First-principles data

r2SCAN gives Cu substituting for Ru at the Σ3 (111)[1-10] symmetric tilt grain boundary in CsCl-type RuAl (solute coverage 1.62 atoms/nm²) (remark: not checked against measurements; the solute's site lies off the boundary plane) a ΔE_seg, most stable site, referenced to the like site in bulk RuAl (negative for binding) of 0.17 eV.
RPBE gives the Al-site vacancy at the Al2Y(100) surface (C15, Y-terminated) (unreconstructed surface, lowest-energy termination) (remark: not checked against measurements; its lowest form is Y vacancy plus Y on Al's site; may include the magnetism of the slab's underside; uses lower magnetic states in which it wasn't relaxed; this ideal face wouldn't be stable in equilibrium) an E_f^eff at 300 °C (relative to stoichiometric bulk) of 0.28 eV.